Simulation summary

Within DFT (r2SCAN), SrCa2Zn2P4 (#12) is found to have a D_calc of 3.665 g/cm^3, a mean NN distance of 2.579 Å, a unit-cell parameter a of 15.40 Å, a lattice constant b of 4.048 Å, a lattice constant c of 6.724 Å and an interaxial angle β in the conventional cell of 114.1 °.

Within DFT (r2SCAN), AlAsO4 (#65) is found to have a unit-cell parameter a of 5.995 Å, a lattice constant b of 6.328 Å, a lattice constant c of 2.829 Å, a D_calc of 5.133 g/cm^3 and a mean NN distance of 1.828 Å. When AlAsO4 (trigonal, P3121) is measured, the density is 3.25 g/cm³ (298 K).

Cu2MgSiSeSTe2 (#8) was studied in hybrid DFT (HSE06), where its highest zone-center phonon frequency of the computed cell equals 450.1 1/cm and its mixing enthalpy with respect to Fmm2 Cu2MgSiSe2Te2 and Fmm2 Cu2MgSiS2Te2 equals -0.810 meV atom⁻¹.

K5H4Cl (#71) (constrained to the Rb5H4Cl lattice) was studied in DFT (r2SCAN), where its static relative permittivity equals 14.8.

Mo2SSe2Te (#6) (+1% biaxial strain parallel to (001)) was studied in HISS, where its computed E_gap equals 1.36 eV.

RbPbSbCl6 (#149) (external pressure of 1.5 GPa) was studied in DFT (r2SCAN), where its unit-cell parameter a equals 7.234 Å, its lattice constant c equals 6.397 Å, its D_calc equals 3.592 g/cm^3, its mean NN distance equals 2.737 Å, its shortest center-to-vertex distance in the Sb coordination polyhedron equals 2.656 Å and its longest Sb–neighbour distance in the first coordination sphere equals 2.656 Å.

Within PET-OMat-S (machine-learned potential), KLi2P (#166) (remark: without LO-TO splitting) is found to have a highest phonon wavenumber at q = 0 (without LO–TO splitting) of 451 1/cm.

NiAs-type ScTe (+3% [11-20] uniaxial strain, lateral dimensions fixed) was studied in hybrid DFT (HSE06), where its lowest q = 0 optical phonon frequency ν_opt (minus sign if imaginary) equals 115.8 1/cm.

Within DFT-LDA, NbW2Mo (#216) is found to have a computed E_gap of 0.00 eV.

Within r2SCAN+D3(BJ), RbSi (P3m1) is found to have a D_calc of 2.604 g/cm^3, a mean NN distance of 2.920 Å, a unit-cell parameter a of 3.985 Å, a lattice constant c of 10.53 Å and an average distance from the Rb site to its first coordination shell of 3.504 Å.

Within DFT (PBEsol), delta-AuSn (#194) is found to have a room-temperature resistivity of 10.8 micro-ohm cm. As measured, AuSn (P63/mmc) has a resistivity of 10 μΩ cm (nickel arsenide structure, 298 K, approximate).

Within MACE-MPA-0 (machine-learned potential), MgAl2HfO6 (#146) is found to have a shear modulus (VRH average) of 93.02 GPa, a Young's modulus (Voigt–Reuss–Hill average) of 235.6 GPa, a C11 of 337.1 GPa, a C12 of 139.7 GPa, a C13 of 82.04 GPa and a C33 of 259.0 GPa.

Within LDA+SOC, SrRuP (P4/nmm) (-2.4% biaxial strain in the (001) plane, other dimensions held) is found to have a computed E_gap of 0.00 eV.

Na2CdZrO4 (I-4) was studied in DFT (PBEsol), where its electron band mass equals 0.55 m_0.

Within DFT (r2SCAN), Li4SSe (P4/mmm) is found to have an atomic volume of 16.5 Å^3/atom.

Within hybrid DFT (HSE06), CoRh (#38) is found to have a magnetic moment of 1.58 Bohr magnetons per atom.